Calculated properties

We ran DFT (LDA) on TcRbF6 in Fm-3m, #225 (remark: doubtful: the average over energy may be far from the value at the Fermi level itself, and can even change the other way) and found that its average DOS within approximately ±0.2 eV of the Fermi level is 2.043 states/eV per atom. We ran r2SCAN+rVV10+SOC on Ti2ZrN in Cmmm, #65 (at the lattice parameters of ZrTi2O) and found that its average DOS within approximately ±0.2 eV of the Fermi level is 0.426 states/eV per atom and its average Fermi velocity is 3.843 10⁵ m/s. When IrRhBaSi2 in I-4m2, #119 is calculated with SG4, the elastic constant C33 is 68.58 GPa, the elastic constant C44 is 68.38 GPa, the polycrystalline Poisson's ratio ν (Hill average) is 0.195, the vL (polycrystal) is 4.435 km/s, the polycrystalline shear wave velocity is 2.732 km/s and the Debye temperature from elastic constants is 333.8 K. We ran DFT (PBEsol) on CuNiSc in Imma, #74 and found that its volume per atom is 13.8 Å^3/atom. When AlZnRh2 in Fm-3m, #225 (+1% uniaxial strain parallel to [001]) is calculated with DFT (PBEsol), the frequency of the lowest Γ-point optical mode (negative values denote imaginary frequencies) is 192.9 cm-1. We ran r2SCAN+rVV10 on AgCs3Te in P63/m, #176 (-1% uniaxial strain parallel to [0001]) (remark: doubtful) and found that its average DOS within approximately ±0.2 eV of the Fermi level is 0.351 states/eV per atom. We ran rev-vdW-DF2 on sulfur(IV) oxide in Aea2, #41 (under 2 GPa) and found that its theoretical direct gap Eg,dir is 2.975 eV. When Sn2Ir2Cu in C2/m, #12 is calculated with DFT (r2SCAN), the average DOS within approximately ±0.4 eV of the Fermi level is 0.477 states/eV per atom and the highest Γ-point phonon frequency of the simulation cell is 207.0 cm-1.